Calculated properties

Crystal; Case; Theory; Remark; E_c,int from the path's maximum slope, forward direction [MV/cm]; Theoretical intrinsic coercivity from the steepest slope of the polarization-reversal path, backward [MV/cm]
wurtzite AlN with La on 16.7% of the cation sites; (0001) film at +3% biaxial strain, one quasi-random Al40La8N48 cell, uniform polarization reversal through the layered hexagonal structure; LDA; "the same calculation in r2SCAN+rVV10 missed its lab check; real films switch at far lower fields"; 23.2; 22.4